Compound  Space group  Theory  Result
rhombohedral CdGa4Sb4Se  R3m  HSE06  calculated Eg^dir 0.71 eV
cubic In3Al5O12  Ia-3d  HSE06+D3  calculated Eg^dir 4.53 eV; calculated E_gap with SO coupling 4.46 eV; density ρ 5.52 g/cm³; energy relative to the most stable decomposition products 64 meV/atom